{"formula": "Li2SnGeO4", "sg": "Cm", "xc": "PBEsol", "formation enthalpy [eV atom⁻¹]": -1.82}
{"formula": "Cr3AgS8", "sg": "C2/m, No. 12", "xc": "PBEsol", "formation enthalpy [eV atom⁻¹]": -0.27}
{"formula": "Ta5WCo4", "sg": "P4/mmm", "xc": "PBEsol", "formation enthalpy [eV atom⁻¹]": -0.09}
{"formula": "V4Re3", "sg": "I4/mmm, No. 139", "xc": "PET-OMAD-S (machine-learned potential)", "elastic stiffness coefficient c44 [GPa]": 94.85, "ν (Hill average)": 0.322, "longitudinal wave speed cL in a polycrystal [km s⁻¹]": 5.425, "polycrystalline transverse sound velocity [km s⁻¹]": 2.778, "elastic Debye temperature θD [K]": 389.0}
{"formula": "HgBe3S3Te", "sg": "P3m1, No. 156", "xc": "PET-MAD-S 1.6+D3(BJ) (machine-learned potential)", "lowest Γ-point phonon frequency excluding acoustic modes (imaginary reported as negative) [cm^-1]": 34.10}
{"formula": "Pb2Al2O5", "sg": "Immm, No. 71", "xc": "DD-r2SCANH", "calculated lowest direct bandgap [eV]": 4.274}
{"formula": "TiIr2", "sg": "Fd-3m, No. 227", "xc": "PET-MAD-S 1.6 (machine-learned potential)", "formation enthalpy [eV atom⁻¹]": -0.46}
{"formula": "scandium dioxide", "sg": "Fm-3m, No. 225", "xc": "PBEsol", "V/N [Å^3/atom]": 10.6}
{"formula": "MnCN2", "sg": "P63/mmc", "xc": "RPA@PBEsol", "remark": "not the ground state; doubtful: it includes the strain energy of another functional's geometry", "formation enthalpy [eV atom⁻¹]": -0.12}
{"formula": "neon", "sg": "Fm-3m, No. 225", "measured": "Ne (solid): bulk modulus = 1.1 GPa (temperature above 0 K)", "xc": "PET-OMat-S+D3(BJ) (machine-learned potential)", "bulk modulus B0 [GPa]": 15}
{"formula": "Sr3Cr2C8", "sg": "R-3m", "xc": "r²SCAN", "remark": "doubtful: the average over energy may be far from the value at the Fermi level itself, and can even change the other way", "density of states within about 0.4 eV of the Fermi energy [states/eV per atom]": 0.559}
{"formula": "Li2MgSn", "sg": "F-43m, No. 216", "xc": "sX-LDA", "density of states within about 0.2 eV of the Fermi energy [states/eV per atom]": 0.073}